[DFT-r2SCAN] Ho4PdZn3 [P4/mmm]: bulk modulus = 75 GPa
[DFT-r2SCAN] Ga4As2O9 [Pbam]: bulk modulus = 107 GPa
[DFT-r2SCAN] Y3Cu2Ga9 [Immm]: bulk modulus = 88 GPa
[DFT-r2SCAN] K2ZnH4 [Pnma]: bulk modulus = 19 GPa
[r2SCAN+rVV10] Sc3InS6 [R3]: bulk modulus = 89 GPa
[DFT-r2SCAN] sillenite Bi12GaO20: bulk modulus = 60 GPa
[DFT (LDA)] Pd4AuBi [C2/m]: bulk modulus = 182 GPa
[DFT-r2SCAN] WMoB2 [Amm2]: bulk modulus = 342 GPa
[r2SCAN+rVV10] BaSr2MgSi2O8 [P-3m1]: bulk modulus = 114 GPa
[DFT-r2SCAN] Sc3IrZn2 [P-3m1]: bulk modulus = 111 GPa
[DFT-r2SCAN] AlS [R3m]: bulk modulus = 25 GPa
[DFT-r2SCAN] CaCuAl4 [Cmcm]: bulk modulus = 77 GPa
[r2SCAN+rVV10] MoO(PO4) [P4/n]: bulk modulus = 67 GPa
[DFT-r2SCAN] HfNiBe4 [P-6m2]: bulk modulus = 150 GPa
[r2SCAN+rVV10] La4ZnTe3 [Pm-3m]: bulk modulus = 57 GPa
[DFT-r2SCAN] Fe2Co5Si [Pbam]: bulk modulus = 200 GPa